Simulation summary

compound; space group; method; wavelength of the dip in reflectivity [nm]; R_min at the reflectivity dip [%]
Ca3SiN; Pm-3m, No. 221; r2SCAN meta-GGA; 640; 11